First-principles data

ZnInGaO4 [R3m], interstitial H, ordered model, charge +1, no free-carrier scattering, 1e20 defects/cm³ by r2SCAN + T-matrix and Boltzmann transport (remark: this method missed its lab check on dopants that give free carriers; the defect's scattering is probably a little low; the real, disordered material conducts heat much less well; rough, as an atom is too loosely held to be harmonic) -> c-axis lattice thermal conductivity κ_L at 300 K 13.6 W/mK
am-In₂O₃, O atom (neighbours In at 2.16 Å (which has 6 O), In at 2.19 Å (6 O), In at 2.19 Å (4 O), In at 2.35 Å (6 O); 2.59 Å from the defect) at interstitial H (charge -1; as H on metal; nearest metals In at 1.9 Å, In at 2.7 Å, In at 2.9 Å, In at 3.1 Å and In at 3.2 Å) by HSE06 ΔSCF on r2SCAN geometries (remark: not checked against measurements; a learned potential made the glass; usually not the lowest form at this charge; without the cell's charged background, about 0.2 eV higher per unit of positive charge) -> XPS chemical shift ΔE_b of the O 1s level relative to its mean in the defect-free film -0.07 eV
cubic ordered Ga₀.₂₅Al₀.₇₅P [P-43m], Pt on the Al site, alloy with an ordered atomic arrangement by DD-RSH-CAM -> ZPL (h⁺ capture at q = -1) 1.30 eV, Franck-Condon shift d_FC for capture of a hole by a center of charge -1 0.23 eV, average phonon energy ⟨ħω⟩ for hole trapping at a defect of charge -1 31 meV, Huang–Rhys factor S (lower bound, hole capture, q = -1) 7.3, classical hole capture barrier from the configuration coordinate diagram (initial charge -1) 1.25 eV, photoluminescence peak energy for radiative recombination of a valence-band hole with the defect in charge state -1 1.07 eV
N₂O(ads) on Mo(110) with an initial acetylacetonate coverage of 2.3 per nm², 1.75 nm² cell, acac: acetylacetonate by optB88-vdW//rev-vdW-DF2 (remark: the same calculation in rev-vdW-DF2 missed its lab check on clean surfaces; the layer rearranges into a higher form than its reference, and a lower one may exist; an adsorbed state may be short-lived; it may split as it lands; the layer has a lower arrangement that the search missed) -> adsorption energy (negative values indicate binding) -2.92 eV
clean Ir(111), band of the umbrella of CH3 bonded to Si (2 modes per cell) at the reacting site after the step SiMe3* → SiMe2* + Me* (earlier: SiMe3(NMe2) dissociates at its bond to NMe2), 1.0 nm² supercell by rev-vdW-DF2 (remark: not checked against measurements; the product may have lower forms) -> IR band intensity per simulation cell (electric field along the surface normal) 5.8 km/mol
amorphous In-Zn-O with In:Zn = 1:5, O atom (bonded to 4 Zn at 1.92 to 2.01 Å), quenched sample no. 5, free of defects by r²SCAN (remark: such values missed their lab check; a learned potential made the glass) -> C_Q(¹⁷O) 1.95 MHz, electric field gradient asymmetry parameter 0.17
shorted metal-ferroelectric-metal structure of Pca2_1 Hf₀.₅Zr₀.₅O₂(001) with W(110) as top and bottom electrodes, 8 cation planes thick, ordered alloy, bcc W strained to fit the film, abrupt single-domain model, polarization counted from cubic fluorite, with Sc in place of all the outermost cations and 1/2 O removed for each outermost cation at its top interface, polarized toward the top interface, planes counted from the interface that the polarization points away from by r2SCAN+rVV10 (remark: not checked against measurements; the film became distorted at an interface) -> average cation Bader charge in cation layer 7 2.65 e, average cation Bader charge in cation layer 8 1.90 e
orthorhombic titanium monosilicide (TiSi) [Pnma], bound Br–vacancy pair, with the vacancy on the Si site,, Br adjacent to 5 Ti and 2 Si by PBEsol on rescaled r2SCAN geometries (remark: not checked against measurements; the lowest interstitial has a host atom off its site, which may take a high barrier to reach; in the undisturbed crystal it would dissolve less, bind to vacancies more strongly and perhaps move faster; the small cell strains the interstitial, raising its energy) -> interstitial Br–vacancy binding energy without zero-point correction (positive = attractive) 6.28 eV, trapping energy of interstitial bromine at the vacancy (positive if trapping is favourable, including r2SCAN zero-point energy) 6.28 eV
scission of the Si-N bond of Si(OH)₃-NHSiH₃ (a Si3N4 model cluster) by OH⁻ in aqueous solution, plus 4 explicit H2O, etchant conc. 1 M, proceeding associatively on a path other than the lowest found by r2SCAN-D4/SMD//B3LYP-D4 (remark: this method missed its lab check; ωB97M-V's Si-N barriers are far below those from measured etch rates) -> effective activation Gibbs energy at 25 °C (maximum rise above the lowest preceding minimum, reactants included) 61.5 kJ/mol
a Si dangling bond (backed by one Ge, one O and one Si) near the interface of SiO2 on Si0.5Ge0.5(001) strained to Si, 0.7 Å into the Si0.5Ge0.5 from interface 2, total charge 0, reaction: Si• + H2O → Si-OH + H by r2SCAN+rVV10 (remark: one path at one site in one model; the released atom ends up bonded, not free; the bonds that change differ from those named; only one step of a longer route, starting from an intermediate; not checked against measurements) -> energy of the transition state with respect to the neutral dangling bond plus free H₂O 0.36 eV, E_FS − E(DB⁰) − E(H₂O, gas) -0.46 eV
β-gallium oxide, Cl on the O site complexed with Zn on the Ga site, charge +1, spin 1/2, on the Ga site with 4 O at a mean 1.84 Å and the O site with 3 Ga at a mean 1.91 Å, about C1 symmetry, nucleus: Ga with 4 O at 1.82 to 1.88 Å, 3.12 Å from the atom with the most spin by HSE06 -> ⁶⁹Ga quadrupole coupling constant 21.9 MHz, asymmetry parameter η 0.78, Voronoi spin population of the atom -0.004 electrons, net s-electron spin within the atom's projector augmented-wave sphere -0.002 electrons, p contribution to the site's PAW-sphere spin magnetisation -0.004 electrons, N_d↑ − N_d↓ in the atom's PAW sphere 0.001 electrons
clean Cu₂O(111), surface Cu atom (bonded to O, and to F of the adsorbate; 0.7 Å below the adsorbate-free surface's top heavy atom) beside reacted HF (split into F (on Cu) and H (on O)), adsorbed at an areal density of 0.81/nm² by r2SCAN ΔSCF on r2SCAN+rVV10 geometries (remark: its lab check passed, but had no case like this; another termination may be more stable; the surface is metastable, as it has a lower form; includes a rearrangement of the slab; other products may be lower; less sure for a transition metal in a compound) -> Cu 2p3/2 relative binding energy (substrate line set to zero) -0.04 eV, Cu 2p3/2 BE shift from the substrate line (initial-state part only) -0.23 eV, screening component of the substrate-referenced copper 2p3/2 binding-energy shift 0.19 eV
gaseous RuH(hfac)(CO)2, name: dicarbonyl(hexafluoroacetylacetonato)hydridoruthenium by PBE0-D3(BJ)//ωB97X-D3(BJ) (remark: not checked against measurements) -> ionization energy without geometry relaxation 9.30 eV, AIE 9.02 eV, VEA 1.53 eV, adiabatic electron affinity (EA_a) 1.96 eV, VDE of the anion 2.37 eV
3C-SiC [F-43m], Mo on Si's site, 3C polytype, charge +1, spin 1/2, about D2d symmetry, nucleus: C with 3 Si at 1.89 to 1.91 Å and 1 Mo at 1.98 Å, 1.98 Å from the atom with the most spin, mean of 4 alike by HSE06 -> ¹³C Fermi contact term a -14.5 MHz, dipolar part of the ¹³C hyperfine interaction, (A∥ − A_iso)/2 1.85 MHz, Voronoi spin population of the atom 0.014 electrons, net s-electron spin within the atom's projector augmented-wave sphere -0.002 electrons, p contribution to the site's PAW-sphere spin magnetisation -0.009 electrons
m-hafnium oxide, La on the Hf site complexed with Nb on the Hf site, charge +1, spin 1/2, about C1 symmetry, nucleus: Hf with 7 O at 2.02 to 2.22 Å, 2.22 Å from the atom with the most spin by PBEsol on HSE06 geometries (remark: the isotropic part lacks core polarization) -> A_iso(¹⁷⁷Hf) -7.08 MHz, ¹⁷⁷Hf dipolar HFC A_dip (A∥ = A_iso + 2A_dip) -0.28 MHz
wurtzite zinc oxide, Pd on the Zn site, charge +1, spin 3/2, about C3v symmetry, nucleus: Zn with 4 O at 1.96 to 2.01 Å, 3.29 Å from the atom with the most spin, mean of 3 alike by HSE06 (remark: the isotropic part lacks core polarization) -> ⁶⁷Zn HFC tensor eigenvalue of least magnitude -1.19 MHz, ⁶⁷Zn HFC tensor eigenvalue of intermediate magnitude -1.60 MHz, ⁶⁷Zn principal hyperfine coupling constant (largest in magnitude) -2.11 MHz
initially unpassivated tungsten (100) surface with fluorine adsorbed to an areal density of 15.0 atoms/nm², removal of one surface atom as WF4(g), surface unit cell of 0.80 nm² by RPBE//r2SCAN+rVV10 (remark: not checked against measurements; an upper bound; r2SCAN+rVV10's magnetism here may be an artefact) -> energy of removal at the most favourable site found, using surface ligands where any are needed 2.82 eV
clean Si(111)(2×2), adatom–rest-atom model, F atom (bonded to Si of the surface) of reacted HF (split into F (on Si) and H (on Si)), adsorbed at an areal density of 0.65/nm² by r2SCAN+rVV10 (remark: the real surface's full reconstruction is left out; other products may be lower) -> bond length between adsorbate F and surface Si 1.60 angstrom, Δz above the uppermost heavy atom of the adsorbate-free surface 1.8 angstrom
rhombohedral lanthanum aluminate, Hf on the Al site complexed with the La vacancy, lowest-energy structure taken separately for each charge by HSEsol (remark: rough, as the host's stress is far from linear; not checked against measurements) -> relaxation volume of the defect with charge -2, electron chemical potential at the VBM 13.7 Å³, relaxation volume of the defect with charge -2, electron chemical potential at the CBM 17.3 Å³, formation energy shift per percent of tensile biaxial (001) strain, q = -2, at E_F = E_V -234 meV/%, minimum ∂E_form/∂ε over orientations, uniaxial tension along [100] with lateral relaxation, charge state -2, Fermi level at E_v -95 meV/%, maximum strain derivative of the defect formation energy over orientations, uniaxial tension along [100], charge state -2, Fermi level at the VBM -10 meV/%
amorphous Ga-Zn oxide (Ga:Zn = 1:1), O atom (bonded to 2 Ga and 1 Zn; 3.84 Å from the defect) at an O vacancy holding one H (charge -1; as H on metal; the missing O was bonded to 2 Ga and 1 Zn; nearest metals Ga at 1.2 Å, Ga at 1.7 Å, Zn at 2.7 Å, Ga at 3.5 Å and Zn at 3.6 Å) by r²SCAN (remark: such values missed their lab check; a learned potential made the glass; metals trap two of the electrons) -> C_Q(¹⁷O) 5.39 MHz, electric field gradient asymmetry parameter 0.10
bixbyite dysprosium oxide, Au on the Dy site, 24d site, 6-fold O coordination, mean distance 2.28 Å by r2SCAN with HSE06 band edges (remark: may be too deep; such peaks were too low in GaN) -> luminescence band maximum for radiative capture of an electron by the defect with charge -1 1.45 eV
interstitial H in non-crystalline Ga-Zn oxide of metal ratio Ga:Zn = 1:5, independent structural model 7 with 150 atoms by r2SCAN + transition-state theory (remark: a learned potential made the glass; the activation energy is too high, to judge by measurements) -> log₁₀ D_eff (cm² s⁻¹) at 200 °C, accounting for trapping in charge state -1, with the Fermi level at the conduction-band minimum -13.9, log₁₀ D_eff (cm² s⁻¹) at 300 °C, accounting for trapping in charge state -1, with the Fermi level at the conduction-band minimum -11.7, log₁₀ D_eff (cm² s⁻¹) at 400 °C, accounting for trapping in charge state -1, with the Fermi level at the conduction-band minimum -10.1
Co-for-Zr substitution in a freestanding 1T-phase ZrS₂ monolayer by HSE06 (remark: such sites, shapes and spins missed their lab check) -> net spin polarization N_↑ − N_↓ in the -2 charge state 3 μB, nearest-neighbor Co–S distance in charge state -2 2.56 angstrom, net Bader charge of Co in the -2 charge state 1.08 e
amorphous In-Ga oxide (In:Ga = 1:1), O atom (bonded to 3 Ga; 3.95 Å from the defect) at an O vacancy (charge 0; the missing O was bonded to 3 Ga; nearest metals Ga at 1.4 Å, Ga at 1.9 Å, Ga at 2.3 Å, In at 3.4 Å and Ga at 3.7 Å) by HSE06 on r2SCAN geometries (remark: such values missed their lab check; a learned potential made the glass) -> C_Q(¹⁷O) 6.39 MHz
h-boron nitride, Be on the B site complexed with C on the B site, at the measured lattice, charge -1, spin 1/2, about Cs symmetry, nucleus: N with 1 C at 1.42 Å and 2 B at 1.44 to 1.48 Å, 1.42 Å from the atom with the most spin by r2SCAN on HSE06 geometries (remark: in a test radical the isotropic part was over 25% off the all-electron value) -> isotropic part of the nitrogen-14 hyperfine tensor -6.63 MHz, nitrogen-14 anisotropic hyperfine parameter (A∥ − a)/2 0.52 MHz
SiH₂Cl adsorbed on I-precovered (5.9 nm⁻²) Si-terminated Mo₃Si(110), 1.35 nm² surface supercell by rev-vdW-DF2 (remark: this method missed its lab check on clean surfaces) -> E_form (ref. SiH₄(g), HCl(g), H₂(g)) -0.38 eV, adsorption energy difference from the bare surface (positive if weaker) 1.60 eV
SiMe3(NMe2) adsorbed on fluorinated α-Al2O3(0001), with 5.1 terminal F and 5.1 bridging F per nm², associative (non-dissociative) adsorption at 0.73 nm⁻² by r2SCAN+rVV10 (remark: not checked against measurements; a bond of the surface opens) -> E_ads (negative for stable adsorption) -1.66 eV
dissociation of adsorbed SiBr₃N(CH₃)₂ into SiBr₂N(CH₃)₂* and Br* on Si-terminated Mo₅Si₃(110) by harmonic transition-state theory on RPBE//rev-vdW-DF2 (remark: the reactant is unbound in this method, so this means little) -> log10 of the forward rate constant in s⁻¹ at 200 °C 5.7, log10 of the forward rate constant in s⁻¹ at 300 °C 6.9, log10 of the forward rate constant in s⁻¹ at 400 °C 7.6
gas-phase dissociation VH(vinyl)3⁺ (rearranged) → VH(vinyl)2⁺ (rearranged) + C2H3 by ωB97M-V//ωB97X-D3(BJ) (remark: not checked against measurements; unsure, as CCSD(T) disagrees) -> energy change on dissociation at 0 K 3.61 eV
monoclinic zirconia, N on the O site complexed with Ta on the Zr site, charge -1, spin 1/2, on the O site with 4 Zr at a mean 2.21 Å, about C1 symmetry, nucleus: O with 2 Zr at 2.07 to 2.14 Å and 1 Ta at 2.10 Å, 2.1 Å from the atom with the most spin by r2SCAN on HSE06 geometries (remark: in a test radical the isotropic part was over 25% off the all-electron value) -> ¹⁷O Fermi contact term 0.39 MHz, anisotropic part b of the ¹⁷O hyperfine interaction (A∥ = a_iso + 2b) -1.21 MHz
luzonite Ga3AlAs4 [P-43m], Er on Al's site, an ordered alloy, with the pure elements as reservoirs by r2SCAN with HSE06 band edges (remark: the guest's 4f shell is frozen; not checked against measurements) -> defect formation energy at mid-gap -0.05 eV, most stable charge state with the Fermi level at midgap 0.00 e
oxygen outdiffusion at the ruthenium (10-11) surface, 1.5 O atoms/nm², from the lowest-energy site at a depth of 2.15–4.3 Å to the lowest-energy site within 2.15 Å below the surface by BEEF-vdW on rescaled rev-vdW-DF2 geometries (remark: the same calculation in rev-vdW-DF2 missed its lab check) -> overall ΔE‡ (no ZPE correction) 1.23 eV